Calculated properties

* O₂Si-back-bonded Si dangling bond near the SiO2/Si(110) interface, 1.4 Å into the amorphous SiO2 from interface 1, total charge -1, reaction: Si-H + H in a bond of the channel → bare Si + H2: r2SCAN + transition-state theory with a kT/h prefactor (remark: one path at one site in one model; the bonds that change differ from those named; the same calculation in HSE06 missed its lab check) decadic logarithm of the forward rate constant in 1/s, corrected for zero-point energy, at 125 °C -7.0, decadic logarithm of the forward rate constant in 1/s, corrected for zero-point energy, at 400 °C 1.4
* Si dangling bond backed by two C and one N near the nitrided SiO2/4H-SiC(11-20) interface, 0.6 Å into the 4H-SiC from interface 1, total charge 0, reaction: Si• + HF → Si-F + H: r2SCAN+rVV10 + transition-state theory with a kT/h prefactor (remark: one path at one site in one model; not checked against measurements) decadic logarithm of the forward rate constant in 1/s, corrected for zero-point energy, at 125 °C 6.0, decadic logarithm of the forward rate constant in 1/s, corrected for zero-point energy, at 400 °C 9.0
* oxygen vacancy near the a-HfO2/a-InGaZnO4 interface, 0.5 Å into the amorphous InGaZnO4 from interface 2, total charge +1, reaction: H in the O vacancy → the vacancy + H on a nearby anion: HISS + transition-state theory with a kT/h prefactor (remark: one path at one site in one model; not checked against measurements) decadic logarithm of the forward rate constant in 1/s, corrected for zero-point energy, at 125 °C -7.8, decadic logarithm of the forward rate constant in 1/s, corrected for zero-point energy, at 400 °C 0.9
* a regular Zn-O bond near the interface of amorphous HfO2 on amorphous InGa3Zn2O8, 0.3 Å into the amorphous HfO2 from interface 1, total charge 0, reaction: Zn-O + H2O → Zn-OH + H-O: RPBE + transition-state theory with a kT/h prefactor (remark: one path at one site in one model; not checked against measurements) decadic logarithm of the forward rate constant in 1/s, corrected for zero-point energy, at 125 °C -0.2, decadic logarithm of the forward rate constant in 1/s, corrected for zero-point energy, at 400 °C 5.4, log10 kr (s⁻¹, ZPE-corrected, T = 125 °C) 2.0, log10 kr (s⁻¹, ZPE-corrected, T = 400 °C) 6.7
* Si dangling bond (Si₂O back-bonds) near the interface of SiO2 with Si0.75Ge0.25(001) strained to the Si lattice, 0.7 Å into the Si0.75Ge0.25 from interface 2, total charge 0, reaction: Si-H → H in one of that atom's back bonds: r2SCAN + transition-state theory with a kT/h prefactor (remark: one path at one site in one model; the same calculation in HSE06 missed its lab check) decadic logarithm of the forward rate constant in 1/s, corrected for zero-point energy, at 125 °C -9.9, decadic logarithm of the forward rate constant in 1/s, corrected for zero-point energy, at 400 °C -0.3
* an O vacancy near the interface of amorphous Al2O3 on amorphous InGa3Zn2O8, 0.7 Å into the amorphous Al2O3 from interface 1, total charge +2, reaction: H in the O vacancy + H on a nearby anion → the vacancy + H2: HISS + transition-state theory with a kT/h prefactor (remark: one path at one site in one model; not checked against measurements) decadic logarithm of the forward rate constant in 1/s, corrected for zero-point energy, at 125 °C 3.0, decadic logarithm of the forward rate constant in 1/s, corrected for zero-point energy, at 400 °C 7.3, log10 kr (s⁻¹, ZPE-corrected, T = 125 °C) 4.3, log10 kr (s⁻¹, ZPE-corrected, T = 400 °C) 8.0
* Si DB with three Si nearest neighbours near the interface of Si(001)/SiO2/HfO2, 0.6 Å into the Si from interface 4, the lower (001) face of Si against SiO2, total charge 0, reaction: Si-H → bare Si + H on a nearby anion: HISS + transition-state theory with a kT/h prefactor (remark: one path at one site in one model; the same calculation in HSE06 missed its lab check) decadic logarithm of the forward rate constant in 1/s, corrected for zero-point energy, at 125 °C -18.7, decadic logarithm of the forward rate constant in 1/s, corrected for zero-point energy, at 400 °C -5.5
* As dangling bond (back-bonded to two Ga) near the Al2O3/As-terminated GaAs(001) interface, 0.7 Å into the GaAs from interface 1, the upper As-terminated (001) face of GaAs against Al2O3, total charge 0, reaction: among the atoms of As• + H2O, a step that breaks O-H and forms As-H and Al-O: HISS + transition-state theory with a kT/h prefactor (remark: one path at one site in one model; a more direct path may be much lower; the reactants have a lower arrangement; not checked against measurements) decadic logarithm of the forward rate constant in 1/s, corrected for zero-point energy, at 125 °C 9.4, decadic logarithm of the forward rate constant in 1/s, corrected for zero-point energy, at 400 °C 11.0
* oxygen vacancy near the a-Al2O3/a-In3GaZn2O8 interface, 5.1 Å into the amorphous Al2O3 from interface 2, total charge 0, reaction: the O vacancy + H2 → 2 H on its cations: r2SCAN + transition-state theory with a kT/h prefactor (remark: one path at one site in one model; not checked against measurements) decadic logarithm of the forward rate constant in 1/s, corrected for zero-point energy, at 125 °C 2.2, decadic logarithm of the forward rate constant in 1/s, corrected for zero-point energy, at 400 °C 6.8, log10 kr (s⁻¹, ZPE-corrected, T = 125 °C) -6.0, log10 kr (s⁻¹, ZPE-corrected, T = 400 °C) 2.0
* three-coordinated Si bonded to one Ge, one O and one Si near the interface of HfO2/SiO2 on Si0.75Ge0.25(001) biaxially strained to Si, 0.6 Å into the Si0.75Ge0.25 from interface 1, the upper (001) face of Si0.75Ge0.25 against SiO2, total charge +1, reaction: Si-H + H in a bond of the channel → bare Si + H2: HSE06 + transition-state theory with a kT/h prefactor (remark: one path at one site in one model; this method missed its lab check) decadic logarithm of the forward rate constant in 1/s, corrected for zero-point energy, at 125 °C 3.5, decadic logarithm of the forward rate constant in 1/s, corrected for zero-point energy, at 400 °C 7.5, log10 kr (s⁻¹, ZPE-corrected, T = 125 °C) 3.4, log10 kr (s⁻¹, ZPE-corrected, T = 400 °C) 7.5
* an N dangling bond (backed by two Si) near the interface of Si3N4 on the polar faces of GaN, 3.3 Å into the amorphous Si3N4 from interface 2, the N face, (000-1), of GaN against Si3N4, total charge 0, reaction: N• + H2 → N-H + H: r2SCAN+rVV10 + transition-state theory with a kT/h prefactor (remark: one path at one site in one model; the released atom ends up bonded, not free; more than one step, with one saddle converged; not checked against measurements) decadic logarithm of the forward rate constant in 1/s, corrected for zero-point energy, at 125 °C 9.7, decadic logarithm of the forward rate constant in 1/s, corrected for zero-point energy, at 400 °C 11.3
* N vacancy near the Si3N4/polar-Al0.25Ga0.75N interfaces, 3.4 Å into the amorphous Si3N4 from interface 1, the metal face, (0001), of Al0.25Ga0.75N against Si3N4, total charge +2, reaction: H in the N vacancy → the vacancy + H on a nearby anion: r2SCAN + transition-state theory with a kT/h prefactor (remark: one path at one site in one model; not checked against measurements) decadic logarithm of the forward rate constant in 1/s, corrected for zero-point energy, at 125 °C -4.8, decadic logarithm of the forward rate constant in 1/s, corrected for zero-point energy, at 400 °C 2.7, log10 kr (s⁻¹, ZPE-corrected, T = 125 °C) -7.3, log10 kr (s⁻¹, ZPE-corrected, T = 400 °C) 1.2
* •Ge≡Ge3 defect near the SiO2/Ge(001) interface, 0.7 Å into the Ge from interface 1, total charge 0, reaction: Ge• + H2 → Ge-H + H: LC-ωPBE + transition-state theory with a kT/h prefactor (remark: one path at one site in one model; not checked against measurements) decadic logarithm of the forward rate constant in 1/s, corrected for zero-point energy, at 125 °C -2.6, decadic logarithm of the forward rate constant in 1/s, corrected for zero-point energy, at 400 °C 4.0
* C dangling bond (backed by three C) near the interface of SiO2 on diamond(111), 0.7 Å into the diamond from interface 1, total charge 0, reaction: C• + H2 → C-H + H: RPBE + transition-state theory with a kT/h prefactor (remark: one path at one site in one model; not checked against measurements) decadic logarithm of the forward rate constant in 1/s, corrected for zero-point energy, at 125 °C 5.2, decadic logarithm of the forward rate constant in 1/s, corrected for zero-point energy, at 400 °C 8.6, log10 kr (s⁻¹, ZPE-corrected, T = 125 °C) 8.2, log10 kr (s⁻¹, ZPE-corrected, T = 400 °C) 10.3
* a Si dangling bond (backed by two N and one O) near the interface of Si2N2O on Si(001), 3.5 Å into the amorphous Si2N2O from interface 1, total charge 0, reaction: Si-H + HF → Si-F + H2: HISS + transition-state theory with a kT/h prefactor (remark: one path at one site in one model; not checked against measurements) decadic logarithm of the forward rate constant in 1/s, corrected for zero-point energy, at 125 °C -6.1, decadic logarithm of the forward rate constant in 1/s, corrected for zero-point energy, at 400 °C 1.9
* a regular Al-O bond near the interface of Al2O3 on Al0.25Ga0.75N(0001), 1.6 Å into the amorphous Al2O3 from interface 1, the Ga face, (0001), of Al0.25Ga0.75N against Al2O3, total charge 0, reaction: Al-O + H2 → Al-H + H-O: r2SCAN+rVV10 + transition-state theory with a kT/h prefactor (remark: one path at one site in one model; not checked against measurements) decadic logarithm of the forward rate constant in 1/s, corrected for zero-point energy, at 125 °C 8.3, decadic logarithm of the forward rate constant in 1/s, corrected for zero-point energy, at 400 °C 10.4
* defect-free O site near the all-amorphous interface of SiO2 on InGaZnO4, 5.6 Å into the amorphous SiO2 from interface 2, total charge +1, reaction: among the atoms of O-H, a step that breaks O-H and forms O-H: HSE06 + transition-state theory with a kT/h prefactor (remark: one path at one site in one model; a more direct path may be much lower; not checked against measurements) decadic logarithm of the forward rate constant in 1/s, corrected for zero-point energy, at 125 °C 7.7, decadic logarithm of the forward rate constant in 1/s, corrected for zero-point energy, at 400 °C 10.0
* Si4O5N2 on Si(001), Si dangling bond (backed by three Si, a centre of the Pb family) near the interface, 0.9 Å into the Si from interface 1, total charge 0, reaction: Si-H + H′2 → Si-H′ + HH′: r2SCAN + transition-state theory with a kT/h prefactor (remark: one path at one site in one model; the same calculation in HSE06 missed its lab check) decadic logarithm of the forward rate constant in 1/s, corrected for zero-point energy, at 125 °C -11.4, decadic logarithm of the forward rate constant in 1/s, corrected for zero-point energy, at 400 °C -1.2, log10 kr (s⁻¹, ZPE-corrected, T = 125 °C) -10.3, log10 kr (s⁻¹, ZPE-corrected, T = 400 °C) -0.6
* defect-free O site near the all-amorphous interface of HfO2 on In3GaZn2O8, 1.2 Å into the amorphous HfO2 from interface 2, total charge +1, reaction: O-H → H on another O, sought towards the channel's middle: HSE06 + transition-state theory with a kT/h prefactor (remark: one path at one site in one model; not checked against measurements) decadic logarithm of the forward rate constant in 1/s, corrected for zero-point energy, at 125 °C 10.9, decadic logarithm of the forward rate constant in 1/s, corrected for zero-point energy, at 400 °C 12.0
* As DB with one Al, one Ga and one In back bond near the Al2O3/As-terminated In0.5Ga0.5As(001) interface, 1.1 Å into the In0.5Ga0.5As from interface 1, the upper As-terminated (001) face of In0.5Ga0.5As against Al2O3, total charge 0, reaction: As-H → bare As + H on a nearby anion: RPBE + transition-state theory with a kT/h prefactor (remark: one path at one site in one model; not checked against measurements) decadic logarithm of the forward rate constant in 1/s, corrected for zero-point energy, at 125 °C 3.7, decadic logarithm of the forward rate constant in 1/s, corrected for zero-point energy, at 400 °C 7.7
* oxygen vacancy near the a-HfO2/a-InGaZn4O7 interface, 5.5 Å into the amorphous HfO2 from interface 2, total charge +1, reaction: H in the O vacancy → the vacancy + H on a nearby anion: HISS + transition-state theory with a kT/h prefactor (remark: one path at one site in one model; may include a change elsewhere in the stack; not checked against measurements) decadic logarithm of the forward rate constant in 1/s, corrected for zero-point energy, at 125 °C -21.7, decadic logarithm of the forward rate constant in 1/s, corrected for zero-point energy, at 400 °C -7.3
* regular Si-O bond near the interface of SiO2 on GaN(1-100), 1.3 Å into the amorphous SiO2 from interface 1, total charge 0, reaction: Si-O + H2 → Si-H + H-O: RPBE + transition-state theory with a kT/h prefactor (remark: one path at one site in one model; not checked against measurements) decadic logarithm of the forward rate constant in 1/s, corrected for zero-point energy, at 125 °C -22.0, decadic logarithm of the forward rate constant in 1/s, corrected for zero-point energy, at 400 °C -7.5, log10 kr (s⁻¹, ZPE-corrected, T = 125 °C) -1.6, log10 kr (s⁻¹, ZPE-corrected, T = 400 °C) 4.6